DFT results

With r²SCAN0, we obtain for tetragonal cerium vanadate (I41/amd) (remark: in its own antiferromagnetic order) a net spin moment of 0.00 μ_B/atom.